Calculated properties

Crystal  Case  Theory  Remark  Si-O distance at the transition state (a bond that the reaction forms) [Å]  O-H distance at the transition state (a bond that the reaction forms, shorter of two) [Å]  O-H distance at the transition state (a bond that the reaction forms, longer of two) [Å]  O-H distance at the transition state (a bond that the reaction breaks, shorter of two) [Å]  O-H distance at the transition state (a bond that the reaction breaks, longer of two) [Å]  Si-O distance at the transition state (a bond that the reaction breaks) [Å]
a-SiO₂, surface OH number density = 4.1 per nm²  etch step (*O)2Si(OH)2 + H2O(g) → (*O)Si(OH)3 + *OH (H2O breaking the Si-O back bond, with a neighbouring group of the surface as the proton's relay), initial d(Si–O) = 1.60, 1.63, 1.64, 1.64 Å at one Si site, 1.45 nm² supercell  r2SCAN+rVV10  one patch of a glass that a learned potential made; one site of one small amorphous model; the surface is metastable, as it has a lower form  1.69  1.09  1.92  1.01  1.39  3.35